Calculated properties

Formula  System  Functional  Remark  Result
bare TiN (100) substrate  B atom (in B2H5; bonded to 3 H and B, and to Ti of the surface) of the adsorbed product of the step B2H6 → H* + B2H5* (B2H6 dissociates at its B-H bond), 0.86 nm⁻² coverage  r²SCAN+rVV10  the product may have lower forms  shortest bond length B-H 1.24 Å; longest bond length B-H 1.32 Å; bond length B-B 1.75 Å; bond length B-Ti (to the surface) 2.32 Å; height above the adsorbate-free surface's top heavy atom 2.1 Å
fluorine-terminated m-HfO$_{2}$(001) with a bridging F density of 7.6 nm⁻²  B atom (bonded to 4 H and B; 2.5 Å above the adsorbate-free surface's top heavy atom) of intact adsorbed B2H6, 0.95 nm⁻² coverage  r²SCAN+rVV10  one of several forms of this termination; the surface is metastable, as it has a lower form; at best metastable, as a reacted form is lower  shortest bond length B-H 1.19 Å; longest bond length B-H 1.32 Å; bond length B-B 1.73 Å